Sn substituting for In near the a-Al$_{2}$O$_{3}$/a-In$_{3}$GaZn$_{2}$O$_{8}$ interface, interface 1, depth 0.0 Å into a-Al$_{2}$O$_{3}$, 5 oxygen neighbors; TASK (remark: one site in one model; shallow levels aren't counted); lowest-formation-energy charge state across the whole amorphous In$_{3}$GaZn$_{2}$O$_{8}$ band gap: 1 e